Calculated properties

We ran DFT-r2SCAN on hexagonal MnNiGa and found that its lowest plasma frequency of any direction is 5.90 eV, its highest plasma frequency of any direction is 6.18 eV, its plasma frequency along a is 5.90 eV, its plasma frequency along b is 5.90 eV, its plasma frequency along c is 6.18 eV and its root-mean-square Fermi velocity is 6.73 10⁵ m/s. We ran DFT-r2SCAN on Pt$_{5}$B$_{2}$ in #15 and found that its lowest plasma frequency of any direction is 4.64 eV, its highest plasma frequency of any direction is 5.39 eV, its plasma frequency along a is 5.38 eV, its plasma frequency along b is 5.03 eV, its plasma frequency along c is 4.65 eV and its root-mean-square Fermi velocity is 5.92 10⁵ m/s. We ran DFT-r2SCAN on Zr$_{2}$Al$_{3}$C$_{4}$ in #194 and found that its lowest plasma frequency of any direction is 0.67 eV, its highest plasma frequency of any direction is 4.62 eV, its plasma frequency along a is 4.62 eV, its plasma frequency along b is 4.62 eV, its plasma frequency along c is 0.67 eV and its root-mean-square Fermi velocity is 7.96 10⁵ m/s. We ran DFT-r2SCAN on Mn$_{3}$Ge$_{5}$ in #118 and found that its lowest plasma frequency of any direction is 1.86 eV, its highest plasma frequency of any direction is 2.38 eV, its plasma frequency along a is 1.86 eV, its plasma frequency along b is 1.86 eV, its plasma frequency along c is 2.38 eV and its root-mean-square Fermi velocity is 2.01 10⁵ m/s. We ran DFT-r2SCAN on tetragonal diiron boride in #140 and found that its lowest plasma frequency of any direction is 4.34 eV, its highest plasma frequency of any direction is 4.46 eV, its plasma frequency along a is 4.34 eV, its plasma frequency along b is 4.34 eV, its plasma frequency along c is 4.46 eV and its root-mean-square Fermi velocity is 3.57 10⁵ m/s. When Rh$_{2}$AlGe$_{2}$ in #164 is calculated with DFT-r2SCAN, the lowest plasma frequency of any direction is 3.87 eV, the highest plasma frequency of any direction is 4.93 eV, the plasma frequency along a is 4.93 eV, the plasma frequency along b is 4.93 eV, the plasma frequency along c is 3.87 eV and the root-mean-square Fermi velocity is 7.92 10⁵ m/s. When rock-salt titanium nitride is calculated with DFT-r2SCAN, the lowest plasma frequency of any direction is 7.86 eV, the highest plasma frequency of any direction is 7.86 eV, the plasma frequency along a is 7.86 eV, the plasma frequency along b is 7.86 eV, the plasma frequency along c is 7.86 eV and the root-mean-square Fermi velocity is 7.40 10⁵ m/s. When holmium tritelluride (HoTe$_{3}$) in #63 is calculated with r²SCAN+rVV10, the lowest plasma frequency of any direction is 0.60 eV, the highest plasma frequency of any direction is 7.53 eV, the plasma frequency along a is 7.25 eV, the plasma frequency along b is 0.60 eV, the plasma frequency along c is 7.53 eV and the root-mean-square Fermi velocity is 14.79 10⁵ m/s.